hydroxylated monoclinic ZrO2(-111) surface (4.5 bridging OH/nm²), N atom (bonded to N) of intact adsorbed N2O, surface coverage 0.75 nm⁻² by r2SCAN ΔSCF on r2SCAN+rVV10 geometries (remark: its lab check passed, but had no case like this; less sure, as electrons probably drifted into a level that the hole pulls down) → N 1s binding energy (referenced to the vacuum level of the adsorbate-free surface, calibrated to one measured line) 406.85 eV
bare Co(0001), N atom (bonded to N) of intact adsorbed N2, coverage 1.19 per nm² by RPBE ΔSCF on r2SCAN+rVV10 geometries → binding energy of the N 1s photoemission line (zero at the Fermi level, calibrated using one measured line) 398.70 eV
bare, unpassivated (-111) surface of the monoclinic polymorph of HfO2, N atom (bonded to 2 C and Si, and to Hf of the surface) of intact adsorbed SiH3(NiPr2), surface coverage 0.76 nm⁻² by PBEsol ΔSCF on r2SCAN+rVV10 geometries (remark: its lab check passed, but had no case like this; at best metastable, as a reacted form is lower) → N 1s binding energy (referenced to the vacuum level of the adsorbate-free surface, calibrated to one measured line) 403.47 eV
bare β-Si3N4(0001), surface N atom (bonded to 2 Si, and to As of the adsorbate; 0.3 Å below the adsorbate-free surface's top heavy atom) beside reacted AsH3 (split into AsH (on N and Si), H (on Si) and H (on N)), coverage 0.67 per nm² by PBEsol ΔSCF on r2SCAN+rVV10 geometries (remark: its lab check passed, but had no case like this; the surface is metastable, as it has a lower form; other products may be lower) → N 1s binding energy (referenced to the vacuum level of the adsorbate-free surface, calibrated to one measured line) 402.56 eV, XPS chemical shift of N 1s from the substrate component -0.25 eV
TaN(001)/a-SiO2/TaN(001) (+4.0 O/nm²), N atom (bonded to 5 Ta at 2.03 to 2.17 Å; 3.2 Å from the defect's centre; 2.7 Å into the electrode from the electrode's outer plane) at interstitial O (3.3 Å into the electrode from the electrode's outer plane) in a stack by PBEsol ΔSCF on r2SCAN geometries (remark: atoms' shifts narrowly missed their lab check; one small model of the interface; includes a wider rearrangement of the stack) → N 1s CEBE (zero at EF, scale calibrated to one measured line) 397.63 eV, ΔEB(N 1s) relative to the electrode-interior average without the defect -0.69 eV, nitrogen 1s chemical shift excluding final-state screening, referred to the average photoemission line inside the electrode when the defect is not present -0.83 eV, screening contribution to the N 1s binding-energy shift, referenced to the average inside the electrode of the defect-free stack 0.14 eV
junction of amorphous HfO2 and amorphous SiO2 between TiN(001) slabs with its oxygen content raised by 1.7 atoms per square nanometer, N atom (bonded to 6 Ti at 2.09 to 2.13 Å; 3.5 Å from the defect's centre; 2.1 Å into the electrode from the electrode's outer plane against the amorphous HfO2) at interstitial H (3.2 Å into the electrode from the electrode's outer plane against the amorphous HfO2) in a stack by PBEsol ΔSCF on r2SCAN geometries (remark: atoms' shifts narrowly missed their lab check; one small model of the interface; the stack has a lower, rebuilt form) → N 1s CEBE (zero at EF, scale calibrated to one measured line) 397.46 eV, ΔEB(N 1s) relative to the electrode-interior average without the defect 0.06 eV, nitrogen 1s chemical shift excluding final-state screening, referred to the average photoemission line inside the electrode when the defect is not present 0.02 eV, screening contribution to the N 1s binding-energy shift, referenced to the average inside the electrode of the defect-free stack 0.04 eV
Ta(110) (clean surface), N atom (in H3NSi3; bonded to 3 Si, and to 2 Ta of the surface) of reacted trisilylamine (split into H3NSi3 (on Ta) and 6 × H (on Ta)), surface coverage 0.81 nm⁻² by r2SCAN ΔSCF on r2SCAN+rVV10 geometries (remark: its lab check passed, but had no case like this; other products may be lower) → binding energy of the N 1s photoemission line (zero at the Fermi level, calibrated using one measured line) 397.84 eV
α-cristobalite SiO2(101) with 4.9 single silanols per nm², N atom (in CH6AlN2; bonded to H, N and Al; accepting an H bond from O) of the adsorbed product of the step O-AlMe2* + N2H4 → O-AlMe(NHNH2)* + CH4 (earlier: AlMe3 monomer binds at O-H and loses Me as CH4), coverage 0.61 per nm² by r2SCAN ΔSCF on r2SCAN+rVV10 geometries (remark: its lab check passed, but had no case like this; the product may have lower forms) → N 1s binding energy (referenced to the vacuum level of the adsorbate-free surface, calibrated to one measured line) 405.05 eV